First-principles data

Crystal & Space group & System & Functional & Remark & Result \\
\hline
a-SiO$_{2}$ (1 OH : 6 Si) with a single Ag interstitial & - & mean over cells' lowest sites & r²SCAN+rVV10 on r²SCAN geometries & not checked against measurements; the glass is a bond-switching model; an electronic state is unsure; inside a band & transition level above valence band (+2/+1) -0.82 eV \\
Ta_W defect in freestanding single-layer 2H-WSe$_{2}$ at +4% biaxial strain & - & - & r²SCAN+rVV10 & such values missed their lab check & transition level above valence band (+1/0) -0.26 eV; transition level below conduction band (+1/0) 1.37 eV; transition level relative to the vacuum level (+1/0) -5.66 eV; transition level above valence band (0/-1) 0.46 eV; transition level below conduction band (0/-1) 0.66 eV; transition level relative to the vacuum level (0/-1) -4.95 eV \\
wurtzite GaN & P63mc & interstitial Ta, net spin 1 μB at charge +4 and 0 μB at charge +3, in a metastable form at charge +4 & DD-r²SCAN & the same atoms are lower as another defect; an unsure charge correction & transition level above valence band (+4/+3) 0.97 eV; transition level below conduction band (+4/+3) 2.73 eV \\
m-HfO$_{2}$ & - & vacancy-H pair (Va$_{\mathrm{Hf}}$–H$_{\mathrm{i}}$), net spin 1 μB at charge 0 and 0 μB at charge -1 & HISS & this method missed its lab check & transition level above valence band (0/-1) 2.25 eV; transition level below conduction band (0/-1) 4.32 eV \\
AlN & - & Li-Zn pair (Li$_{\mathrm{Al}}$–Zn$_{\mathrm{Al}}$), in its lowest form at each charge & hybrid DFT (HSE06) & the pair may not be bound; not checked against measurements & transition level above valence band (-1/-2) 1.65 eV; pressure coefficient of the transition level's height above the valence band (-1/-2) 0 meV/GPa; pressure coefficient of the transition level's depth below the conduction band (-1/-2) 44 meV/GPa \\
Si & - & Ge-N pair (Ge$_{\mathrm{Si}}$–N$_{\mathrm{i}}$), net spin 1 μB at charge 0 and 0 μB at charge -1, in a metastable form at charge -1 & HISS & this method missed its lab check & transition level above valence band (0/-1) 1.36 eV; transition level below conduction band (0/-1) 0.06 eV \\
atomic nickel adsorbed on suspended monolayer 2H-MoS$_{2}$ subjected to 2% equibiaxial tension & - & - & r²SCAN+rVV10 + SOC & such values missed their lab check & transition level above valence band (+1/0) -0.13 eV; transition level below conduction band (+1/0) 1.42 eV; transition level relative to the vacuum level (+1/0) -6.15 eV \\
bromellite (BeO) & - & Li-H pair (Li$_{\mathrm{Be}}$–H$_{\mathrm{i}}$), in its lowest form at each charge & hybrid DFT (HSE06) & the pair may not be bound; not checked against measurements & transition level above valence band (0/-2) 6.33 eV; pressure coefficient of the transition level's height above the valence band (0/-2) 18 meV/GPa; pressure coefficient of the transition level's depth below the conduction band (0/-2) 32 meV/GPa \\
corundum (Al$_{2}$O$_{3}$) & - & Cl-Y pair (Cl$_{\mathrm{O}}$–Y$_{\mathrm{Al}}$), in its lowest form at each charge & DFT (r2SCAN) & one charge would lose its carrier to a band; not checked against measurements & transition level above valence band (+2/+1) -0.30 eV; pressure coefficient of the transition level's height above the valence band (+2/+1) -10 meV/GPa; pressure coefficient of the transition level's depth below the conduction band (+2/+1) 60 meV/GPa \\
ZrSiO$_{4}$ & I4$_{1}$/amd, no. 141 & P interstitial & G0W0 from r²SCAN + r²SCAN relaxation energies & a lower state may be missing; the guest may have taken a host atom's site; an unsure finite-size correction; the host's gap may be too narrow; not converged with the cell's size; not checked against measurements & transition level above valence band (+5/+3) 2.86 eV \\
MgZnSe$_{2}$ & P-4m2, no. 115 & As dopant on a Se site, an ordered alloy & r²SCAN+rVV10 with HSE06 band edges & a charge may not be stable; the host's gap may be too narrow; this method missed its lab check & transition level above valence band (+2/+1) 0.20 eV; transition level below conduction band (+2/+1) 2.75 eV; transition level above valence band (+1/0) 0.26 eV; transition level below conduction band (+1/0) 2.69 eV \\
3C-SiC & F-43m & vacancy of Si next to interstitial H, in its lowest form at each charge & DD-r²SCAN & the spin is unsure; not checked against measurements & transition level above valence band (0/-1) 1.75 eV; pressure coefficient of the transition level's height above the valence band (0/-1) -6 meV/GPa; pressure coefficient of the transition level's depth below the conduction band (0/-1) 4 meV/GPa \\
ferroelectric orthorhombic ZrO$_{2}$ & - & Na dopant on a Zr site & hybrid DFT (HSE06) & the host's gap may be too narrow & transition level above valence band (+1/-1) 1.28 eV; transition level below conduction band (+1/-1) 4.24 eV \\
rhombohedral perovskite LaAlO$_{3}$ & - & Hf-vacancy pair (Hf$_{\mathrm{Al}}$–Va$_{\mathrm{La}}$), in its lowest form at each charge & hybrid DFT (HSE06) & not checked against measurements & transition level above valence band (-1/-2) 0.71 eV \\
sphalerite (ZnS) & - & W interstitial & DD-RSH-CAM & a lower state may be missing; spin-orbit coupling matters here, and is left out; less sure for a partly filled d or f shell; this method missed its lab check & transition level above valence band (0/-1) 3.88 eV; transition level below conduction band (0/-1) 0.21 eV \\
rock-salt PbSe & Fm-3m, no. 225 & Sb dopant on a Pb site & HSE06 + a hydrogenic model with r²SCAN's band mass & spin-orbit coupling matters here, and is left out; this method missed its lab check & transition level above valence band (+1/0) 0.72 eV; transition level below conduction band (+1/0) 0.00 eV \\
Si2CN4 & Aea2 & Er on Si's site & hybrid DFT (HSE06) & the host's gap may be too narrow; not checked against measurements; 4f levels left out & transition level above valence band (+3/-1) 0.73 eV; transition level below conduction band (+3/-1) 5.05 eV \\
tetragonal GeO$_{2}$ & - & Co interstitial & r²SCAN with HSE06 band edges & a lower state may be missing; less sure for a partly filled d or f shell; the host's gap may be too narrow & transition level above valence band (+2/+1) 2.88 eV; transition level below conduction band (+2/+1) 0.87 eV \\
Mg$_{3}$CdTe$_{4}$ & P-43m, no. 215 & Si dopant on a Te site, an ordered alloy & G0W0 from r²SCAN + r²SCAN+rVV10 relaxation energies & spin-orbit coupling matters here, and is left out; the host's gap may be too narrow; not converged with the cell's size; not checked against measurements & transition level above valence band (-1/-2) 2.62 eV \\
Al4Sb3As & P-43m & interstitial Ru, an ordered alloy & hybrid DFT (HSE06) & a lower state may be missing; spin-orbit coupling matters here, and is left out; less sure for a partly filled d or f shell; this method missed its lab check & transition level above valence band (+1/0) 0.63 eV; transition level below conduction band (+1/0) 0.80 eV \\
alpha-quartz SiO$_{2}$ & P3$_{2}$21, no. 154 & C-H pair (C$_{\mathrm{Si}}$–H$_{\mathrm{i}}$), net spin 1 μB at charge 0 and 0 μB at charge -1, in a metastable form at charge -1 & hybrid DFT (HSE06) & it has rearranged away from the named sites; one charge is never the lowest (negative U) & transition level above valence band (0/-1) 6.18 eV; transition level below conduction band (0/-1) 1.64 eV \\
Al$_{8}$SbAs$_{7}$ & F-43m, no. 216 & C interstitial, an ordered alloy & hybrid DFT (HSE06) & a lower state may be missing; this method missed its lab check & transition level above valence band (+1/0) 0.30 eV; transition level below conduction band (+1/0) 1.37 eV; transition level above valence band (0/-1) 1.32 eV; transition level below conduction band (0/-1) 0.35 eV \\
one excess Sn atom in hydrogenated a-SiCN at 21 at.% H & - & mean over cells' lowest sites & PBEsol on r²SCAN geometries & not checked against measurements; the glass is a bond-switching model; the guest binds to a flaw of the glass in some cells; this method may prefer other sites & transition level above valence band (+2/0) 1.00 eV \\
α-SnO & - & Mo dopant on a Sn site & DD-RSH-CAM & an unsure finite-size correction; less sure for a partly filled d or f shell; a charge may not be stable; the host's gap may be too wide; this method missed its lab check & transition level above valence band (+1/0) 0.11 eV \\
CdI2-type HfS$_{2}$ & - & B dopant on a S site & r²SCAN+rVV10 with HSE06 band edges & not converged with the cell's size; an unsure finite-size correction & transition level above valence band (+5/+3) 0.83 eV; transition level below conduction band (+5/+3) 1.03 eV \\
cubic BP & - & Ba dopant on a B site & hybrid DFT (HSE06) & not converged with the cell's size; not checked against measurements & transition level above valence band (+1/0) 0.52 eV; transition level below conduction band (+1/0) 1.44 eV \\
cubic BN & - & N on the B site, net spin 1 μB at charge -1 and 0 μB at charge -2, in a metastable form at charge -1 & HISS & this method missed its lab check & transition level above valence band (-1/-2) 5.08 eV; transition level below conduction band (-1/-2) 1.57 eV \\
anatase TiO2 & I41/amd & Mn on Ti's site, net spin 4 μB at charge -1 and 5 μB at charge -2 & DFT (r2SCAN) & one charge would lose its carrier to a band; this method missed its lab check & transition level above valence band (-1/-2) 2.64 eV; transition level below conduction band (-1/-2) -0.12 eV \\
HfZrO$_{4}$ & Pc, no. 7 & N-W pair (N$_{\mathrm{O}}$–W$_{\mathrm{Hf}}$), an ordered alloy, in its lowest form at each charge & DFT (r2SCAN) & not checked against measurements & transition level above valence band (+1/0) 3.03 eV; pressure coefficient of the transition level's height above the valence band (+1/0) 27 meV/GPa; pressure coefficient of the transition level's depth below the conduction band (+1/0) -14 meV/GPa \\
InAl$_{3}$As$_{4}$ & P-43m, no. 215 & Nb dopant on an In site, an ordered alloy & DD-RSH-CAM & less sure for a partly filled d or f shell & transition level above valence band (+1/0) 0.61 eV; transition level below conduction band (+1/0) 1.65 eV \\
HfSiO4 & I41/amd & Si on Hf's site next to Ti on Hf's site, in its lowest form at each charge & hybrid DFT (HSE06) & not checked against measurements & transition level above valence band (+1/0) 0.82 eV; pressure coefficient of the transition level's height above the valence band (+1/0) 10 meV/GPa; pressure coefficient of the transition level's depth below the conduction band (+1/0) 15 meV/GPa \\
Ga$_{7}$AlAs$_{8}$ & F-43m, no. 216 & Sb dopant on an Al site, an ordered alloy & hybrid DFT (HSE06) & spin-orbit coupling matters here, and is left out & transition level above valence band (+2/+1) 0.86 eV; transition level below conduction band (+2/+1) 0.62 eV; transition level above valence band (+1/0) 1.26 eV; transition level below conduction band (+1/0) 0.23 eV \\